We ran r²SCAN on MgCoRhS4 (space group Imma) and found that its bulk modulus is 107 GPa. We ran r²SCAN+rVV10 on TlCuZrSe3 (space group Cmcm) and found that its bulk modulus is 45 GPa. We ran r²SCAN+rVV10 on HgAl<sub>2</sub>SiAs<sub>4</sub> (space group I-42m, #121) and found that its bulk modulus is 75 GPa. We ran r²SCAN+rVV10 on HfBeSi (space group I4<sub>1</sub>md, #109) and found that its bulk modulus is 154 GPa.